Q: What does HSE12s+SOC give for a La₂Pd₂Pt(0 0 1) slab in No. 71 (12.1-Å-thick slab) (remark: doubtful: it includes the strain energy of another functional's geometry)?
A: The surface energy σ is 1.39 J/m².

Task: estimate the DFT-HSE06 result for an AsSb₅Y₆(0 1 0) slab in No. 12 (19.3-Å-thick slab) (remark: doubtful: it includes the strain energy of another functional's geometry).
Answer: surface energy σ 1.09 J/m²

Q: What does PET-OMAD-S (machine-learned potential) give for the (001) surface of Pb3SeTe2 in P4/nmm (18.8 Å film)?
A: The surface energy σ is 0.21 J/m².

Q: What does DFT-r2SCAN give for a CoCu₂Pt₂(112̄0) slab in No. 160 (6.7-Å-thick slab)?
A: The surface energy σ is 1.94 J/m².

Q: What does DFT-PBEsol give for a perovskite O₃VY(1 0 0) slab in No. 62 (8.4-Å-thick slab)?
A: The surface energy σ is 1.47 J/m².

Task: estimate the DFT-PBEsol result for an Al₂NP(112̄0) slab in No. 160 (5.2-Å-thick slab).
Answer: surface energy σ 0.88 J/m²

Q: What does DFT-r2SCAN give for an ordered Rb₀.₅K₀.₅Au(0 1 0) slab in No. 38 (14.1-Å-thick slab)?
A: The surface energy σ is 0.38 J/m².

Task: estimate the r2SCAN+SOC result for a palladium monoselenide(1 0 1) slab in No. 131 (6.3-Å-thick slab) (remark: doubtful: it includes the strain energy of another functional's geometry).
Answer: surface energy σ 0.52 J/m²

Task: estimate the r2SCAN+SOC result for a NbTa₁₁(0 1 0) slab in No. 65 (13.9-Å-thick slab) (remark: doubtful: it includes the strain energy of another functional's geometry).
Answer: surface energy σ 2.62 J/m²

Q: What does vdW-DF-cx give for the (110) surface of TlInF3 in C2/m (16.7 Å film) (remark: doubtful: it includes the strain energy of another functional's geometry)?
A: The surface energy σ is 0.34 J/m².

Task: estimate the DFT-HSE06 result for an AuCMn₂(112̄0) slab in No. 166 (5.8-Å-thick slab) (remark: doubtful: it includes the strain energy of another functional's geometry).
Answer: surface energy σ 1.64 J/m²

Q: What does DFT-PBEsol give for the (010) surface of Ca2LaIr in Pnma (4.8 Å film)?
A: The surface energy σ is 0.62 J/m².

Task: estimate the vdW-DF3-opt2 result for a F₈Zn₂Zr(1 0 0) slab in No. 12 (9.4-Å-thick slab) (remark: doubtful: it includes the strain energy of another functional's geometry).
Answer: surface energy σ 0.40 J/m²

Q: What does DFT-r2SCAN give for a Ba₂GaMg₂(0 0 1) slab in No. 15 (11.2-Å-thick slab)?
A: The surface energy σ is 0.54 J/m².

Task: estimate the PET-OMat-S (machine-learned potential) result for an InMgPt(1 1 0) slab in No. 216 (6.7-Å-thick slab).
Answer: surface energy σ 0.79 J/m²

Q: What does HISS give for a Ru₄V₃Zn(112̄0) slab in No. 166 (10.5-Å-thick slab) (remark: doubtful: it includes the strain energy of another functional's geometry)?
A: The surface energy σ is 2.90 J/m².

Task: estimate the DFT-HSE06 result for a Ni₂PdSc₄Zn(101̄0) slab in No. 166 (5.2-Å-thick slab) (remark: doubtful: it includes the strain energy of another functional's geometry).
Answer: surface energy σ 1.44 J/m²

Task: estimate the PET-OMAD-S (machine-learned potential) result for a Br₄Cs₂I₂Sn(1 0 0) slab in No. 139 (11.9-Å-thick slab).
Answer: surface energy σ 0.07 J/m²

Task: estimate the WC result for a Mg₄Pt₃(0001) slab in No. 166 (21.2-Å-thick slab) (remark: doubtful: it includes the strain energy of another functional's geometry).
Answer: surface energy σ 0.97 J/m²

Q: What does DFT-r2SCAN give for a pseudobrookite-type ferrous dititanate(0 0 1) slab (10.0-Å-thick slab)?
A: The surface energy σ is 1.23 J/m².

Q: What does DFT-HSE06 give for the (100) surface of Hf2TiNbN4 in I-4m2 (4.4 Å film) (remark: doubtful: it includes the strain energy of another functional's geometry)?
A: The surface energy σ is 1.37 J/m².

Task: estimate the DFT (LDA) result for the (110) surface of CsHO in Pnma (9.2 Å film) (remark: doubtful: it includes the strain energy of another functional's geometry).
Answer: surface energy σ 0.23 J/m²

Q: What does r2SCAN+rVV10 give for the (001) surface of Sr2CrN3 in P-1 (18.1 Å film)?
A: The surface energy σ is 1.12 J/m².

Q: What does MS0 give for the (110) surface of Sr4YTe5 in I4/m (21.7 Å film) (remark: doubtful: it includes the strain energy of another functional's geometry)?
A: The surface energy σ is 0.49 J/m².